Computed values

Formula & Space group & Method & Result & experimental value \\
\hline
orthorhombic antimony arsenide & Imm2 & r²SCAN+rVV10 & density 6.37 g/cm³; cohesive energy 2.93 eV/atom; states at Fermi level 0.06 per eV per atom & SbAs (hexagonal, R-3m): density 6 g/cm³ (298 K) \\
tetragonal KCdBi & P4/nmm & r²SCAN+rVV10 & net moment 0.00 μB per atom & - \\
ZrTiSi & P4/nmm & r2SCAN meta-GGA & density 5.22 g/cm³; states at Fermi level 0.553 per eV per atom & - \\
monoclinic Co$_{10}$AsO$_{16}$ & P2/m & r²SCAN+U & density 5.78 g/cm³; energy above competing phases 65 meV/atom; states at Fermi level 0.27 per eV per atom & - \\